First-principles data

GeHfO₄ [#113] was studied in DFT (PBE), where its mh* (harmonic average over directions) equals 1.886 m_0.
A 2D sheet of calcium hydride iodide (CaHI) (at the lattice parameters of CaHBr) was studied in r2SCAN+D3(BJ)-ATM+SOC (remark: doubtful), where its mh* (harmonic average over directions) equals 0.510 m_0.
Within vdW-DF, BaPbZr₂O₆ [#25] ((001) in-plane biaxial strain of -1.5%) (remark: doubtful) is found to have a mh* (harmonic average over directions) of 1.676 m_0.
InGaO₃ [#155] ((0001) in-plane biaxial strain of +2%) was studied in DFT (PBEsol) (remark: doubtful), where its mh* (harmonic average over directions) equals 2.507 m_0.
Zr₂TiGeO₈ [#8] ((010) plane strained biaxially by -3.6%, remaining dimensions unchanged) was studied in DFT (r2SCAN) (remark: doubtful), where its mh* (harmonic average over directions) equals 1.697 m_0 and its total energy per atom referenced to zero strain equals 49.55 meV atom⁻¹.
chromium tantalate (CrTaO₄) [#109] ((110) in-plane biaxial strain of +1.6%) was studied in DFT (PBEsol), where its mh* (harmonic average over directions) equals 1.889 m_0, its max. atomic spin moment ms equals 2.760 μ_B, its total energy per atom referenced to zero strain equals 4.698 meV atom⁻¹ and its ⟨σ∥⟩ (tension positive) equals 4.588 GPa.
Within DFT (PBE), K₄AgAuBi₂ [#12] ((100) in-plane biaxial strain of +1%) is found to have a mh* (harmonic average over directions) of 1.131 m_0, a total energy per atom referenced to zero strain of 0.401 meV atom⁻¹ and a ⟨σ∥⟩ (tension positive) of 0.212 GPa.
MgGaAlSe₄ [#82] (at 4 gigapascals) was studied in DFT-LDA, where its mh* (harmonic average over directions) equals 0.379 m_0.
Within DFT (PBE), MgHfSi₂O₇ [#5] ((010) in-plane biaxial strain of +1.2%) (remark: doubtful) is found to have a mh* (harmonic average over directions) of 2.517 m_0.
Li₂ScAsS₄ [#12] was studied in DFT-LDA, where its mh* (harmonic average over directions) equals 0.742 m_0.
Within DFT (PBEsol), Cd₅Se₄Te [#44] (remark: doubtful: the gap is so narrow that the bands may be inverted) is found to have a mh* (harmonic average over directions) of 0.124 m_0.
NaLaHf2O6 [I-42m] was studied in DFT (PBE), where its mh* (harmonic average over directions) equals 1.257 m_0.